According to r2SCAN+rVV10, a 6-layer stack of WSe2 in AbA BcB CaC AbA BcB CaC stacking (sites lettered from the bottom, anions in capitals) (remark: not checked against measurements) has a share of the valence band maximum on layer 6 from the bottom of 16 %, a conduction band minimum relative to the vacuum above (at 0.56 of the way from Γ to K) of -3.977 eV, a share of the conduction band minimum on layer 1 from the bottom of 23 %, a share of the conduction band minimum on layer 2 from the bottom of 38 %, a share of the conduction band minimum on layer 3 from the bottom of 26 % and a share of the conduction band minimum on layer 4 from the bottom of 10 %.